1. W2C (space group P-31m), Mo substituting for W, 1 in 18: SG4 density of states within about 0.4 eV of the Fermi level 0.555 states/eV per atom
2. Ag3Pt (space group Pm-3m), Ir_{Pt}, substitution level 1/8: HSE12s density of states within about 0.4 eV of the Fermi level 0.274 states/eV per atom
3. Ga4PtRu3 (space group R-3m), neutral V_{Ga} (8-fold site), 32 atoms per supercell: DFT-PBEsol (remark: doubtful: the average over energy may be far from the value at the Fermi level itself, and can even change the other way) density of states within about 0.4 eV of the Fermi level 0.652 states/eV per atom
4. α′-Ag3In (space group Pm-3m), Lu substituting for Ag, 1 in 24: BLYP (remark: doubtful) density of states within about 0.4 eV of the Fermi level 0.331 states/eV per atom